crystal & case & theory & remark & areal density of contacts between oxygen in the film and titanium in the electrode [per nm²] & length of the shortest contact between oxygen in the film and titanium in the electrode [angstrom] & average O–Ti contact length (O in the film, Ti in the electrode) [angstrom] & areal density of contacts between zirconium in the film and nitrogen in the electrode [per nm²] & length of the shortest contact between zirconium in the film and nitrogen in the electrode [angstrom] & average Zr–N contact length (Zr in the film, N in the electrode) [angstrom] \\
\hline
a shorted capacitor of polar (Pca21) Hf0.5Zr0.5O2 (001) between TiN(110) electrodes & 8 cation planes thick, ordered alloy, rock-salt TiN strained to fit the film, abrupt single-domain model, polarization counted from cubic fluorite, at the interface that the polarization points toward & r²SCAN+rVV10 & not checked against measurements; the film reconstructed here & 15.1 & 2.02 & 2.10 & 6.3 & 2.08 & 2.34 \\